With HSE06, we obtain for O-site S complexed with a Cu interstitial in baddeleyite-type hafnium oxide (charge 0, spin 1/2, on the O site with 3 Hf at a mean 2.08 Å, about C1 symmetry, nucleus: Hf with 7 O at 2.08 to 2.25 Å and 1 Cu at 2.84 Å, 2.84 Å from the atom with the most spin) (remark: this charge is never the stable one) a net spin on the atom (in its Voronoi cell) of 0.085 electrons, a net p spin on the atom (in its PAW sphere) of 0.001 electrons and a net d spin on the atom (in its PAW sphere) of 0.069 electrons.
Calculations on Hf-site La complexed with O-site N in HZO (space group Pc, no. 7) (polar orthorhombic phase, Hf and Zr in alternate (001) planes, charge +1, spin 1/2, on the O site with 2 Hf and 2 Zr at a mean 2.19 Å, about C1 symmetry, nucleus: La with 7 O at 2.27 to 2.77 Å and 1 N at 2.64 Å, part of the defect, 2.64 Å from the atom with the most spin) with r²SCAN on HSE06 geometries (remark: this charge is never the stable one) yield a net spin on the atom (in its Voronoi cell) of 0.003 electrons.
Calculations on F on O's site next to a vacancy of O in hexagonal La2O3 (space group P-3m1) (charge -2, spin 3/2, on the O site with 6 La at a mean 2.73 Å and the O site with 4 La at a mean 2.39 Å, about Cs symmetry, nucleus: La with 5 O at 2.35 to 3.02 Å and 1 F at 2.91 Å, with the most spin, mean of 2 alike) with HSE06 (remark: the ground state is unsure) yield a net spin on the atom (in its Voronoi cell) of 0.384 electrons, a net s spin on the atom (in its PAW sphere) of 0.005 electrons, a net p spin on the atom (in its PAW sphere) of 0.016 electrons, a net d spin on the atom (in its PAW sphere) of 0.133 electrons and a net f spin on the atom (in its PAW sphere) of 0.021 electrons.
Calculations on Si-site Sc complexed with Si-site Ti in 4H-silicon carbide (4H polytype, charge 0, spin 1/2, on the quasi-cubic site of Si and the quasi-cubic site of Si, about C1 symmetry, nucleus: C with 3 Si at 1.86 to 1.88 Å and 1 Sc at 2.17 Å, with the most spin) with r²SCAN on HSE06 geometries yield a net spin on the atom (in its Voronoi cell) of 0.524 electrons.
With r²SCAN on HSE06 geometries, we obtain for Al-site Tc in sapphire (alumina) (charge +3, spin 1/2, about C1 symmetry, nucleus: O with 1 Tc at 1.85 Å and 3 Al at 1.93 to 2.13 Å, 1.85 Å from the atom with the most spin) a net spin on the atom (in its Voronoi cell) of 0.101 electrons.
Calculations on N-site C complexed with N-site C in sinoite (disilicon dinitride oxide) (charge 0, spin 1, about C1 symmetry, nucleus: Si with 1 O at 1.62 Å, 1 N at 1.72 Å and 2 C at 1.81 to 1.82 Å, 1.82 Å from the atom with the most spin) with HSE06 yield a net spin on the atom (in its Voronoi cell) of 0.032 electrons, a net s spin on the atom (in its PAW sphere) of -0.007 electrons, a net p spin on the atom (in its PAW sphere) of -0.012 electrons and a net d spin on the atom (in its PAW sphere) of 0.020 electrons.
Calculations on Hf-site Cu in hafnium silicate (space group I4_1/amd, no. 141) (charge 0, spin 3/2, about Cs symmetry, nucleus: Si with 4 O at 1.57 to 1.67 Å, 3.49 Å from the atom with the most spin) with r²SCAN on HSE06 geometries (remark: a lower, rearranged state exists; the ground state is unsure) yield a net spin on the atom (in its Voronoi cell) of -0.017 electrons.
Calculations on substitutional Sc in carbon (space group Fd-3m, no. 227) (charge 0, spin 1/2, about Cs symmetry, nucleus: C with 3 C at 1.46 to 1.51 Å and 1 Sc at 1.86 Å, with the most spin, mean of 2 alike) with r²SCAN on HSE06 geometries yield a net spin on the atom (in its Voronoi cell) of 0.297 electrons.
Calculations on substitutional Au complexed with substitutional Bi in diamond cubic silicon (charge +1, spin 3/2, about C3v symmetry, nucleus: Si with 4 Si at 2.34 to 2.36 Å, 3.91 Å from the atom with the most spin, mean of 6 alike) with PBEsol on HSE06 geometries (remark: the ground state is unsure; not a gapped ground state in this method) yield a net spin on the atom (in its Voronoi cell) of 0.041 electrons.
Calculations on Al-site Cr in 2H-aluminum nitride (charge +1, spin 1, about C3v symmetry, nucleus: Cr with 4 N at 1.86 to 1.89 Å, part of the defect and with the most spin) with HSE06 yield a net spin on the atom (in its Voronoi cell) of 2.002 electrons, a net s spin on the atom (in its PAW sphere) of 0.020 electrons, a net p spin on the atom (in its PAW sphere) of 0.002 electrons and a net d spin on the atom (in its PAW sphere) of 1.985 electrons.
Calculations on Si-site Ga complexed with a H interstitial in zinc-blende SiGe (an ordered alloy, charge -1, spin 1/2, about Cs symmetry, nucleus: Ga with 4 Ge at 2.40 to 2.41 Å, part of the defect, 4.36 Å from the atom with the most spin) with r²SCAN on HSE06 geometries (remark: this charge is never the stable one; probably depends on the cell's size) yield a net spin on the atom (in its Voronoi cell) of 0.004 electrons.
With DD-PBE0 on HSE06 geometries, we obtain for Ga-site Cd complexed with Ga-site Cd in cubic gallium phosphide (charge -1, spin 1/2, about C2v symmetry, nucleus: P with 3 Ga at 2.33 to 2.35 Å and 1 Cd at 2.53 Å, 3.92 Å from the atom with the most spin, mean of 2 alike) a net spin on the atom (in its Voronoi cell) of 0.117 electrons.